r2SCAN+U predicts that CuCo2(AsO4)2 (space group P-1) has an effective electron mass at 9° to the [110] direction of 2.8 m_0 and an effective electron mass at 12° to the [1$\bar{1}$0] direction of 11 m_0. r2SCAN gives SrCu2GaAl (space group Imm2) a mean Bader charge on strontium atoms of 1.36 e, a mean Bader charge on copper atoms of -0.69 e, a mean Bader charge on gallium atoms of -1.02 e and a mean Bader charge on aluminum atoms of 1.04 e. r2SCAN+U predicts that SrFe2AmO6 (space group Pmn21) has a Fe 3d orbital occupancy per atom of 5.7, a mean energy of the filled iron 3d states measured from the valence band edge of -5.56 eV, an Am 6d orbital occupancy per atom of 1.3, a mean energy of the filled americium 6d states measured from the valence band edge of -3.54 eV, an Am 5f orbital occupancy per atom of 5.9 and a mean energy of the filled americium 5f states measured from the valence band edge of -1.23 eV. r2SCAN gives the 193Ir Mössbauer effect in Ti$_3$MnIr$_2$ (space group P4/mmm) an isomer shift at Ir nuclei with respect to a metallic Ir absorber of 1.33 mm/s. r2SCAN gives Mg2ZrNi (space group P4mm) an elastic constant C$_{11}$ of 109 GPa, an elastic constant C$_{12}$ of 49.6 GPa, an elastic constant C$_{13}$ of 48.8 GPa, an elastic constant C$_{33}$ of 70.0 GPa, an elastic constant C$_{44}$ of 51.5 GPa and an elastic constant C$_{66}$ of 37.5 GPa. r2SCAN gives CuMgSi2O6 (space group C2/c) a computed energy band gap of 1.12 eV. r2SCAN predicts that IrPd$_3$Pt$_4$ (space group I4/mmm) has a 5d-projected local density of states at the Fermi level per eV per iridium atom of 2.07, a 4d-projected local density of states at the Fermi level per eV per palladium atom of 1.56 and a 5d-projected local density of states at the Fermi level per eV per platinum atom of 1.28. r2SCAN predicts that ScZrAuIn (space group P4mm) has a Sc 3d orbital occupancy per atom of 1.9, a mean energy of the filled scandium 3d states measured from the Fermi level of -1.98 eV, a Zr 4d orbital occupancy per atom of 3.1, a mean energy of the filled zirconium 4d states measured from the Fermi level of -1.75 eV, an Au 5d orbital occupancy per atom of 9.5 and a mean energy of the filled gold 5d states measured from the Fermi level of -5.19 eV. r2SCAN gives Ca$_2$RhIn$_3$ (space group P6$_3$/mmc) a V/N of 23.3 Å³ per atom. r2SCAN predicts that Sr2Ni4ZnAs3 (space group P-4m2) has a Ni 3d orbital occupancy per atom of 9.0, a mean energy of the filled nickel 3d states measured from the Fermi level of -1.82 eV, a Zn 3d orbital occupancy per atom of 10, a mean energy of the filled zinc 3d states measured from the Fermi level of -7.65 eV, an As 4s orbital occupancy per atom of 1.7 and a mean energy of the filled arsenic 4s states measured from the Fermi level of -11.69 eV. r2SCAN predicts that Sc$_4$RhCu$_2$Ag (space group R$\bar{3}$m) has a Re(ε) at 633 nm of -4.0 and a dielectric loss factor ε″ at 633 nm wavelength of 7.5. r2SCAN+U+rVV10 predicts that Co$_5$(TeO$_3$)$_4$Cl$_2$ (space group C2/c) has a V$_{zz}$(Cl) of -5.48 ×10²¹ V/m², a η$_Q$(Cl) of 0.77, a Cl NQCC (absolute value) of 10.8 MHz and a highest pure quadrupole resonance frequency of chlorine of 5.93 MHz.